Simulation summary

Compound	Symmetry	Theory	Result
SCl2	P2_12_12_1, no. 19	r2SCAN+rVV10	electron mass (along b) 0.93 m_e; electron mass (along a) 4.5 m_e; electron mass (along c) 6.0 m_e
CdIn2SnBr6	P4mm, no. 99	r2SCAN+rVV10	formation energy -0.8 eV per atom
Nb3IrN	Cmcm	r2SCAN	nearest neighbours (Nb–N) 2.14 Å; nearest neighbours (Nb–Ir) 2.71 Å
Ca2MnPd7P3	I-4m2	r2SCAN	largest spin moment within a sphere 4.33 μB